compound, symmetry, system, method, remark, result
amorphous In-Ga-O with In:Ga = 2:1, -, "O atom (bonded to 3 In at 2.04 to 2.17 Å), melt-quench model no. 7, without defects", LAK on r²SCAN geometries, such values missed their lab check; a learned potential made the glass, ¹⁷O quadrupolar coupling constant C_Q 4.33 MHz
monoclinic ZrO₂, No. 14, "N_O-Ga_Zr associate, charge -1, spin 1/2, on the O site with 3 Zr at a mean 2.09 Å, about C1 symmetry, nucleus: Zr with 6 O at 2.04 to 2.27 Å and 1 N at 2.20 Å, 2.2 Å from the atom with the most spin", PBEsol on HSE06 geometries, this charge is never the stable one; the isotropic part lacks core polarization, ⁹¹Zr dipolar hyperfine term T (A∥ = a_iso + 2T) -0.97 MHz
bare W(110), -, "surface W atom (bonded to H and 10 W, and to B of the adsorbate; level with the adsorbate-free surface's top heavy atom; one of 3 alike) beside the adsorbed product of the step BH3 → BH2* + H*, coverage 0.88 per nm²", r²SCAN on r²SCAN+rVV10 geometries, the product may have lower forms, "Bader atomic charge q(W) in the electronic ground state 0.20 e; final-state Bader charge of W, including the core-hole charge -0.40 e; full span of initial-state W 4f7/2 XPS shifts within the set of like atoms (highest − lowest) 0.10 eV"
InGaZnO₄ in a low-density amorphous state at 5.24 g/cm³, -, "O atom (bonded to 1 Ga and 3 Zn; 3.16 Å from the defect) at an O vacancy with one H 2.4 Å away (charge -1; as H on metal; the missing O was bonded to 1 Ga and 2 Zn; the metals nearest to the vacant site are Zn at 1.5 Å, Ga at 1.6 Å, Zn at 1.6 Å, Zn at 3.5 Å and Ga at 3.6 Å)", r2SCAN, "not checked against measurements; a learned potential made the glass; metals trap two of the electrons, and in HSE06 such forms are almost never as stable as charge +1; without the cell's charged background, about 0.2 eV higher per unit of positive charge; with the core hole its sign may differ", "initial-state contribution to the O 1s binding energy shift from the average over O atoms in the defect-free film 0.20 eV; O 1s binding energy shift in the initial-state approximation, relative to the same atom without the defect -0.08 eV"
the third transition state in the aqueous cleavage of the Ge-Ge bond of Ge(OH)3-GeH3 (a cluster model of germanium) by OH⁻ with N(CH3)4⁺, -, "3 further explicit waters, etchant at 1 mol/L, its parts already together, associative path; at this point: H transfer", ωB97M-V/SMD//B3LYP-D4, -, IAO partial charge of the central Ge 1.73 e; leaving-germanium IAO charge -0.10 e
cristobalite-like GeSe₂, No. 122, "point defect Nᵢ, μi = μi(pure element) for every species", rev-vdW-DF2 with HSE06 band edges, a lower state may be missing; not checked against measurements, formation energy ΔEf with the Fermi level at the center of the bandgap 2.12 eV; stable charge state q at midgap EF 0.00 e
α-cristobalite SiO2(101) with 4.9 single silanols per nm², -, "band of the Si-O stretch of OH bonded to Si (mixed with the motion of the slab's own bonds; the lower in wavenumber of 2 such; 3 modes per cell) at the reacting site after the step O-SiMe3* + MoO2Cl2 → O-MoO2Cl* + SiMe3Cl (earlier: SiMe3(NMe2) binds at O-H and loses NMe2 as HNMe2), 1.6 nm² cell", r²SCAN+rVV10, the product may have lower forms, average length of the bonds undergoing the stretching vibration 1.630 Å; Cartesian interatomic force constant along the bond 26.1 eV/Å²; assigned motion's contribution to the vibrational band 71 %
reaction Ti(N(CH3)2)2Cl2* → Ti(CH3NCH2)(N(CH3)2)Cl2* + H* on Al-terminated γ-TiAl(110) precovered with 3.7 N(CH3)2 per nm², -, simulation cell of 1.37 nm² in the surface plane, optB88-vdW//rev-vdW-DF2, the same calculation in rev-vdW-DF2 missed its lab check on clean surfaces' barriers; the program warned about an electronic state; no saddle was found on the path, "activation energy along the proposed path, from the adsorbed reactant 1.62 eV; maximum energy along the proposed reaction path, relative to the gas-phase reactant 0.78 eV"